Calculated properties

Crystal & Symmetry & Case & Theory & Volume per atom [Å³ per atom] \\
\hline
orthorhombic ordered K0.5Na0.5NbO3 & Pmma & superlattice period 2 + 2 & HSE06 & 12.4 \\
Cr2C & I4/mcm & - & HSE06 & 8.7 \\
trigonal Ag4Au2InSn & P3m1 & superlattice period 1 + 1 & TPSS & 18.9 \\
GeSc2S2Te2 & Imm2 & - & PET-MAD-S 1.6 (machine-learned potential) & 25.2 \\